Task: estimate the r²SCAN+rVV10 and r²SCAN result for MgZnSe2 (space group Pmn21).
Answer: elastic stiffness constant C11 89.1 GPa, elastic stiffness constant C12 46.2 GPa, elastic stiffness constant C13 37.2 GPa, elastic stiffness constant C22 90.7 GPa, elastic stiffness constant C23 40.5 GPa and elastic stiffness constant C33 97.9 GPa

Task: estimate the r²SCAN+rVV10 and r²SCAN result for rhombohedral perovskite cesium germanium iodide.
Answer: elastic stiffness constant C11 29.7 GPa, elastic stiffness constant C12 8.6 GPa, elastic stiffness constant C13 8.0 GPa, elastic stiffness constant C33 20.1 GPa, elastic stiffness constant C44 9.0 GPa and elastic stiffness constant C14 2.3 GPa